DFT results

formula, space group, method, computed minimum direct band gap [eV]
Zr3S2Se4, #164, HSE06+D3(BJ), 1.719